{"compound": "bare Cu(111)", "system": "O atom (bonded to H and C; donating an H bond to O) of intact adsorbed 2,2,6,6-tetramethyl-3,5-heptanedione (enol), coverage 0.67 per nm²", "method": "r2SCAN ΔSCF on r2SCAN+rVV10 geometries", "remark": "its lab check passed, but had no case like this", "O 1s core-level binding energy (CLBE, Fermi-level reference, aligned to one measured peak) [eV]": 532.92}
{"compound": "5-fold site on the GaF3(01-12) surface", "system": "reaction Ga* + F* + SiBr4(g) → GaBr* + SiFBr3(g) at a top Ga atom (originally bonded to 5 F), 2.01 nm² supercell", "method": "RPBE//r2SCAN+rVV10", "remark": "not checked against measurements; a state may be metastable", "ΔE_uptake of the ligand [eV]": -0.44}
{"compound": "reaction IrCp(CO)2(g) + 5/2 NH3(g) → Ir(s) + 5/2 C2H4(g) + 2 CO(g) + 5/4 H2(g) + 5/4 N2(g)", "method": "RPBE//rev-vdW-DF2", "remark": "this method missed its lab check, putting depositions too far uphill", "reaction energy from total electronic energies [eV]": 2.82, "Δ_rG at 200 °C, p_i = 1 bar for every gas [eV]": -0.14, "Δ_rG at 300 °C, p_i = 1 bar for every gas [eV]": -0.65, "Δ_rG at 400 °C, p_i = 1 bar for every gas [eV]": -1.15}
{"compound": "monoclinic ZrO2", "space_group": "P21/c", "system": "N on O's site next to Ti on Zr's site, charge 0, spin 1/2, on the O site with 3 Zr at a mean 2.09 Å, about C1 symmetry, nucleus: Zr with 6 O at 2.05 to 2.25 Å and 1 N at 2.18 Å, 2.18 Å from the atom with the most spin", "method": "r2SCAN on HSE06 geometries", "remark": "hardly checked against measurements for such a metal; this charge is never the stable one; the isotropic part is numerically unsure by about 3 MHz; the isotropic part lacks core polarization; in a test radical the isotropic part was over 25% off the all-electron value", "isotropic component of the ⁹¹Zr hyperfine tensor [MHz]": 12.2}
{"compound": "amorphous form of InGaZnO4", "system": "Zn atom (neighbours O at 1.94, 2.01 and 2.03 Å; H at 1.77 Å; nearest metal Zn at 3.10 Å; 1.77 Å from the defect) at an O vacancy holding one H (charge 0; as H on metal; the missing O was bonded to 1 Ga and 3 Zn; nearest metals Zn at 1.7 Å, Zn at 1.9 Å, Ga at 2.1 Å, Zn at 2.2 Å and In at 3.4 Å)", "method": "LAK on r2SCAN geometries", "remark": "a learned potential made the glass; it may ionize in a larger cell; this form is never the stable one in HSE06", "s-orbital spin population in the atom's PAW sphere [electrons]": 0.006, "l = 1 projected spin population in the atom's PAW augmentation sphere [electrons]": 0.009, "local d spin magnetization in the PAW sphere [electrons]": 0.009}
{"compound": "amorphous InGaZnO_x (In/Ga/Zn molar ratio 2/3/1)", "system": "O atom (bonded to 1 In and 2 Zn; 3.17 Å from the defect) at an O vacancy (charge 0; the missing O was bonded to 2 In and 2 Ga; nearest metals Ga at 1.7 Å, In at 1.9 Å, Ga at 2.6 Å, In at 2.7 Å and Ga at 3.6 Å)", "method": "LAK on r2SCAN geometries", "remark": "such values missed their lab check; a learned potential made the glass", "¹⁷O QCC (C_Q) [MHz]": -5.01}
{"compound": "interstitial H near the interface of Si3N4 on GaN(1-100)", "system": "3.4 Å into the amorphous Si3N4 from interface 2, bonded to 1 N at charge +1, bonded to 1 Si at charge -1", "method": "HISS", "remark": "one site in one model; not converged with the cell's size; the same calculation in HSE06 missed its lab check", "+1/-1 CTL relative to the GaN VBM [eV]": 4.04}
{"compound": "amorphous Ti48Si12N40", "system": "melt-quenched", "method": "PBEsol", "remark": "a learned potential made the glass", "DOS at E_F [states/(eV atom)]": 0.45}
{"compound": "addition reaction OsO4 + HF → OsO3(OH)F in the gas phase", "method": "transition-state theory with Eckart tunneling on PW6B95-D3(BJ)//ωB97X-D3(BJ)", "remark": "not checked against measurements; may be far slower at low pressure", "log10 rate constant (cm3 molecule-1 s-1, 100 °C, high-P limit)": -25.0, "log10 rate constant (cm3 molecule-1 s-1, 200 °C, high-P limit)": -22.4, "log10 rate constant (cm3 molecule-1 s-1, 300 °C, high-P limit)": -20.6, "log10 rate constant (cm3 molecule-1 s-1, 400 °C, high-P limit)": -19.4}
{"compound": "amorphous In-Ga-Zn oxide (In:Ga:Zn = 1:4:1)", "system": "Ga atom (bonded to 5 O; 2.66 Å from the defect) at interstitial H (charge -1; as a hydroxyl; nearest metals Ga at 2.4 Å, In at 2.4 Å, Ga at 2.5 Å, Zn at 2.6 Å and Ga at 2.7 Å)", "method": "r2SCAN", "remark": "such values missed their lab check; a learned potential made the glass; metals trap two of the electrons, and in HSE06 such forms are almost never as stable as charge +1", "C_Q (e²qQ/h) of ⁷¹Ga [MHz]": -12.7, "electric field gradient asymmetry parameter": 0.83}
{"compound": "Al(N(CH3)2)F(ad) dissociation to AlF(ad) + N(CH3)2(ad) over NiAl(100) with Al termination", "method": "harmonic transition-state theory on rev-vdW-DF2", "remark": "this method missed its lab check on barriers", "log10(k_f/s⁻¹) at 200 °C": 4.9, "log10(k_f/s⁻¹) at 300 °C": 6.4, "log10(k_f/s⁻¹) at 400 °C": 7.4, "log10 k_b (s⁻¹ per site, unit coverages) at 300 °C": 4.9}
{"compound": "amorphous LaAlO3 network", "system": "reaction La-O + H2 → La-H + H-O of one molecule with one La-O bond, at one typical 2.5 Å bond of the attacked LaO8 unit, leaving-group O attached to 1 Al and 3 La, its other bonds at 92°, 98° and 104° to this one", "method": "transition-state theory on r2SCAN+rVV10", "remark": "not checked against measurements; a learned potential made the glass; other bonds change too; may be several orders of magnitude too high; the search is unsure in glasses with a metal; leaves out any barrier to the bond's final parting; includes a lasting rearrangement of the glass; no tunnelling or back reaction", "log10 of the reaction rate per bond in s⁻¹ at 25 °C, in equilibrium with the gas at 1 bar": -25.4}
{"compound": "β-Ga2O3(010) slab with a fluorinated surface holding 11.6 F per nm²", "system": "ligand transfer F* + AlCl3 → Cl* + AlFCl2, which hands Cl to a top Ga atom (originally bonded to 3 F and 2 O), 1.37 nm² supercell", "method": "HSE06-D3(BJ)//r2SCAN+rVV10", "remark": "not checked against measurements; the surface is metastable, as it has a lower form", "energy of the most stable bound state found, relative to the separated reactants [eV]": -3.14, "ΔE_rxn from the most strongly bound state found to the separated products [eV]": 2.45}
{"compound": "YAG (Y3Al5O12)", "system": "Re_Al center, lattice site of multiplicity 16 and Wyckoff letter a, bonded to 6 O, bond lengths averaging 1.92 Å", "method": "HSE06", "free-to-bound emission linewidth at room temperature (electron capture in charge state +2) [eV]": 0.74}
{"compound": "a-InGaO (In:Ga = 2:1)", "system": "In atom (bonded to 5 O; 3.82 Å from the defect) at interstitial H (charge -1; as H on metal; nearest metals In at 2.0 Å, In at 2.0 Å, Ga at 3.0 Å, Ga at 3.2 Å and In at 3.5 Å)", "method": "HSE06 on r2SCAN geometries", "remark": "such values missed their lab check, which had only other elements; a learned potential made the glass; usually not the lowest form at this charge; includes a lasting rearrangement of the glass", "QCC C_Q for In-115 [MHz]": -139}
{"compound": "anatase TiO2", "space_group": "I41/amd", "system": "Al_Ti–F_O, charge +1, spin 1/2, about C1 symmetry, nucleus: Ti with 6 O at 1.88 to 2.28 Å, 2.28 Å from the atom with the most spin", "method": "HSE06", "remark": "a lower, rearranged state exists", "local p-channel spin population (PAW-sphere projection) [electrons]": -0.002, "d-projected spin magnetization within the atom's PAW sphere [electrons]": -0.009}